{"formula": "LiLaCu2Se3(1 2 1) surface", "sg": "Pnma", "xc": "r2SCAN+rVV10", "surface energy [J/m^2]": 0.65}
{"formula": "Zr2Be17(12-32) surface", "sg": "R-3m", "xc": "r2SCAN+rVV10", "surface energy [J/m^2]": 2.89}
{"formula": "Mn2Fe3(3 1 1) surface", "sg": "C2/c", "xc": "DFT-r2SCAN", "surface energy [J/m^2]": 1.81}
{"formula": "BeZrN2(11-20) surface", "sg": "P3m1", "xc": "DFT-r2SCAN", "surface energy [J/m^2]": 1.38}
{"formula": "CdBe4Te5(0 0 1) surface", "sg": "P21", "xc": "r2SCAN+rVV10", "surface energy [J/m^2]": 0.46}
{"formula": "ScTi2Mo2Ru2(11-20) surface", "sg": "R-3m", "xc": "DFT-r2SCAN", "surface energy [J/m^2]": 2.52}
{"formula": "Ti3N(11-22) surface", "sg": "P6322", "xc": "DFT-r2SCAN", "surface energy [J/m^2]": 2.49}
{"formula": "Bi2Ge2O7(1 0 0) surface", "sg": "C2/m", "xc": "DFT-r2SCAN", "remark": "perhaps lowered by a distortion", "surface energy [J/m^2]": 0.62}